With ωB97X-D3(BJ), we obtain for gaseous WCpH2⁺ (triplet, cation of: (cyclopentadienyl)dihydridotungsten) an integrated spin density per monoatomic H ligand of the central W (Hirshfeld partitioning) of 0.01.